Task: estimate the DFT-HSE06 result for a Pt dopant on a Ga site in cubic Al1 As8 Ga7 [F-43m] (an ordered alloy, on the 4a site with 4 As neighbours at a mean 2.46 Å).
Answer: dNN(Pt–As) at q = +1 2.41 Å, off-center distance of the Pt dopant, charge state +1 0.11 Å, dNN(Pt–As) at q = 0 2.40 Å, off-center distance of the Pt dopant, charge state 0 0.09 Å, dNN(Pt–As) at q = -1 2.42 Å and off-center distance of the Pt dopant, charge state -1 0.10 Å